DFT results

| formula | symmetry | case | theory | remark | E_f [eV] |
|---|---|---|---|---|---|
| monoclinic InGaO3 | Cm, no. 8 | neutral In(Ga) defect (6-fold site), 30-atom cell, chemical potentials of the pure elements | SevenNet-0 (machine-learned potential) | - | 0.39 |
| SrPt2 | Fd-3m | neutral H interstitial, 24-atom cell, Pt-rich | PW91 | doubtful: it includes the strain energy of another functional's geometry | 0.36 |
| Sn2ZrPtS4Se4 | - | neutral Sn(Se) defect (next to 1 Pt and 2 Sn) in a sheet, 36-atom cell, chemical potentials of the pure elements | r2SCAN+rVV10 | doubtful: it includes the strain energy of another functional's geometry | 1.37 |
| pyrochlore In2Ge2O7 | - | neutral O(i) defect, 44-atom cell, chemical potentials of the pure elements | vdW-DF | doubtful: it includes the strain energy of another functional's geometry | 3.29 |
| half-Heusler TaRuSb | - | neutral Vac(Sb) defect, 24-atom cell, chemical potentials of the pure elements | PBEsol | - | 5.56 |
| WN | P63mc | neutral O interstitial, 36-atom cell, N-rich | PBE | - | -1.03 |
| PbCdSSe | R3m | neutral S interstitial, 28-atom cell, from the pure elements | PET-MAD-S 1.6 (machine-learned potential) | doubtful: it includes the strain energy of another functional's geometry | 1.24 |
| orthorhombic HfZrMo2Si2 | Pmc2_1, no. 26 | neutral O(i) defect, 24-atom cell, chemical potentials of the pure elements | PBEsol | - | -2.56 |
| CaIn | I4/mmm | neutral In-on-Ca antisite (12-fold site), 32-atom cell, In-rich | PBEsol | - | 0.05 |
| hexagonal In2GaAlO6 | P-6m2, no. 187 | neutral Al(In) defect, 30-atom cell, chemical potentials of the pure elements | MACE-MPA-0+D3(BJ) (machine-learned potential) | - | -2.85 |
| trigonal InGaPAs | P3m1, no. 156 | neutral Ga(In) defect, 36-atom cell, chemical potentials of the pure elements | RPBE | doubtful: it includes the strain energy of another functional's geometry | -0.69 |
| orthorhombic ordered Ge0.25Si0.75 | Pmn2_1, no. 31 | neutral Vac(Si) defect (next to 1 Ge and 3 Si), silicon-rich, 32 atoms/cell | optB88-vdW | doubtful: it includes the strain energy of another functional's geometry | 3.31 |